Computed values

Q: What does PBE give for Lu3Ni6Si2 [Im-3m]?
A: The volume is 15 Å³ per atom.

Task: estimate the rigid-ion Morse (force field) result for tetragonal ordered Mg$_{0.4}$Zn$_{0.6}$O [I$\bar{4}$m2] ([001] axis strained uniaxially by -0.75%).
Answer: volume 12 Å³ per atom